Calculated properties

With r²SCAN, we obtain for an O atom (bonded to 2 In, 1 Ga and 1 Zn; 3.00 Å from the defect) at interstitial H (charge +1; as a hydroxyl; nearest metals Zn at 2.6 Å, Ga at 2.7 Å, In at 2.7 Å, Zn at 2.7 Å and Zn at 2.8 Å) in amorphous InGaZnO4 (cooled at 270 K/ps) (remark: such values missed their lab check; a learned potential made the glass) an oxygen-17 quadrupolar coupling C_Q of -2.56 MHz and a quadrupolar asymmetry parameter ηQ of 0.63. Calculations on the model's 36 Si atoms bonded to four O in the amorphous SiO2 in a stack of SiO₂ layer on the (111) surface of silicon with PBEsol on HSE06 geometries (remark: atoms' shifts narrowly missed their lab check; one small model of the interface; the frozen core made Si's shifts 12% too large in test molecules; includes this model's interface dipole) yield an average initial-state binding-energy shift ΔEB of the Si 2p level from its mean in the silicon interior of 1.25 eV, a lowest initial-state contribution to the Si 2p chemical shift from the mean peak position inside the silicon of 0.92 eV and a maximum initial-state Si 2p core-level shift relative to the mean line inside the Si of 1.58 eV. With scalar-relativistic r²SCAN, we obtain for an isolated pair of neutral Kr and Sr atoms (lowest electronic state found, relative to the separate atoms) (remark: not checked against measurements) an interatomic potential energy U(r) at r = 3.5 Å of 0.137 eV, an interatomic potential energy U(r) at r = 3.75 Å of 0.087 eV and an interatomic potential energy U(r) at r = 4 Å of 0.053 eV. With ωB97M-V/SMD//B3LYP-D4 with 12 explicit outer waters, we obtain for aqueous [CdCl3(H2O)3]⁻ (octahedral, singlet) a total IAO charge of the explicit outer hydration shell of -0.14 e. Calculations on the reaction Ir(CH3NC(CH2)NCH3)(CO)2* → Ir(CO)2* + CH3NC(CH2)NCH3* on Si-terminated IrSi(011) (axes b < a < c) with r²SCAN+rVV10//rev-vdW-DF2 (remark: the same calculation in rev-vdW-DF2 missed its lab check) yield a reaction barrier measured from the adsorbed reactant of 0.59 eV. With CCSD(T)//ωB97X-D3(BJ), we obtain for dissociative electron attachment to gas-phase RhF producing Rh⁻ and F (remark: not checked against measurements; an atom's spin-orbit lowering may be too small) a reaction threshold energy from thermochemistry at 0 K of 2.82 eV. Calculations on the reaction MoCl5 → MoCl4* + Cl* at a full inhibitor layer of butanethiol (bound by BuSH → C4H9S* + H*; 0.7 per nm²) on dried amorphous SiO₂ with 1.4 × 10¹⁴ free OH/cm² and strained, exposed surface Si (1.45 nm² slab cell, gas phase at 10 Pa) with transition-state theory on optB88-vdW//r²SCAN+rVV10 (remark: not checked against measurements; one patch of a glass that a learned potential made; the slab has a lower form; with estimated vibrations) yield an Arrhenius activation energy referenced to the adsorbed state at 400 °C of 0.98 eV, a log10 of the rate constant from the adsorbed state in s⁻¹ at 400 °C of 5.8, a base-10 logarithm of the reverse rate coefficient in s⁻¹ at 400 °C of 3.1 and a log10 of the forward turnover frequency in s⁻¹ at 400 °C, neglecting the reverse reaction of -1.8. Calculations on the reaction OH(surface) + HCl(g) → Cl(surface) + H2O(g) on Cl-substituted hydroxylated hexagonal La₂O₃(0001) (rearranged OH termination, 7.5 OH replaced per nm²) (1.20 nm² slab cell) with rev-vdW-DF2//r²SCAN+rVV10 (remark: not checked against measurements; a rebuilt layer, which a real surface needn't reach) yield an average reaction energy from zero to this coverage of -0.70 eV and an incremental reaction energy, averaged from 5.0 per nm² up to this coverage of -0.32 eV. With B2GP-PLYP-D3(BJ)//ωB97X-D3(BJ), we obtain for gaseous BH2(OtBu) (name: (tert-butoxy)borane) (remark: not checked against measurements) a VIE of 10.59 eV and an adiabatic ionization energy of 9.81 eV. With r²SCAN molecular dynamics, we obtain for the recoil ejection of SiCl from the surface of initially clean Si(100)-p(2×2) (asymmetric dimers) with 3.4 HCl/nm² added (center-of-mass impulse on SiCl along the outward normal, with its Si atom 1.95 Å below the highest atom and 3 Si-Si bonds to the substrate, cell area 1.18 nm², T = 0 K) (remark: not checked against measurements) an estimated outward kinetic energy Ek retained by SiCl after ejection by a recoil of 10.13 eV of 0.52 eV and an estimated outward kinetic energy Ek retained by SiCl after ejection by a recoil of 11.38 eV of 3.06 eV. With ωB97M-V//r²SCAN+rVV10, we obtain for SiCl₄ on unpassivated InAs(110) (undissociated, 0.64 molecules/nm²) (remark: the same calculation in r2SCAN+rVV10 missed its lab check; at best metastable, as a reacted form is lower in r2SCAN+rVV10) an E_slab+ads − E_slab − E_ads,free of -0.60 eV. With PBE0-D3(BJ)//ωB97X-D3(BJ), we obtain for the gas-phase ion-pair dissociation e⁻ + TiF₂(NH₂) → TiF(NH₂)⁺ + F⁻ + e⁻ (remark: not checked against measurements) a reaction threshold energy from thermochemistry at 0 K of 10.16 eV.